compound  symmetry  system  method  result
As2 Ni4 Y1(001) slab  P4₂/mnm, No. 136  film thickness 5.6 Å  PBEsol  average DOS within approximately ±0.2 eV of the Fermi level 0.938 states/eV per atom
CaTiO3  R-3  (10-11) surface, 13.1 Å film  PBEsol  γ_surf 1.00 J/m2